DFT results

crystal	symmetry	case	theory	remark	result
tetragonal Fe2Pt	P4/mmm	-	r2SCAN meta-GGA	-	formation energy -0.21 eV atom⁻¹
cubic RhF3 (rhodium trifluoride)	Pm-3m	spin-restricted	r2SCAN meta-GGA	-	D_calc 4.32 g/cm3; E_coh 3.61 eV atom⁻¹; DOS at the Fermi level 0.638 per eV per atom
cubic AcAlO6SrTi	F-43m	interstitial Au atom (Au_i)	the study of a defect (r²SCAN, against HSE06's band edges)	-	mid-gap defect formation energy in the most favourable chemical-potential limit 8.28 eV; mid-gap formation enthalpy ΔHf of the Au interstitial (Δμ_Au = 0 relative to the element) 8.28 eV
tetragonal CrO6Ti2	P4_2/mnm	-	r2SCAN meta-GGA	the magnetic order is undecided	net spin moment 0.22 Bohr magnetons per atom